Computed values

- V2SiO4 (Pnma): r2SCAN+U shear modulus 68.9 GPa, Young's modulus 178 GPa, Poisson ratio 0.29, density 4.16 g/cm³, hydrostatic bulk modulus 140 GPa, universal anisotropy index 0.33
- Zr6AgAl (I4/mmm): r2SCAN meta-GGA shear modulus 28.1 GPa, Young's modulus 76.8 GPa, Poisson ratio 0.37, density 6.51 g/cm³, hydrostatic bulk modulus 93.4 GPa, universal anisotropy index 8.1